Calculated properties

Calculations on CsK2RhCl6 [No. 148] (P = 6 GPa) with WC yield a calculated smallest direct gap of 1.882 eV.
Calculations on CsLiS [No. 187] with MGGAC yield a calculated smallest direct gap of 3.552 eV.
With RS-DDH, we obtain for K2CdSnS4 [No. 5] (under uniaxial strain of +1.6% in the [010] direction, other dimensions fixed) a calculated smallest direct gap of 3.578 eV.
With PBEsol+U, we obtain for Ba2CuO2I [No. 166] a calculated smallest direct gap of 2.754 eV.
Calculations on In4AlP4As [No. 44] (biaxially strained by +3% in the (010) plane, cell otherwise fixed) with DFT (r2SCAN) yield a calculated smallest direct gap of 0.804 eV.
With hybrid DFT (HSE06), we obtain for MgCdSe2 [R3m] (on the lattice of MgZnSe2) a calculated smallest direct gap of 2.641 eV.
With GLLB-SC, we obtain for vacancy-ordered double perovskite Cs2HfBr6 (lattice parameters set to Cs2HfCl6 values) a calculated smallest direct gap of 5.248 eV.
With hybrid DFT (HSE06), we obtain for InP (+2.4% strain applied along the [110] axis) a calculated smallest direct gap of 1.218 eV. In the lab, unstrained InP (F-43m) shows a band gap of 1.35 eV (300 K).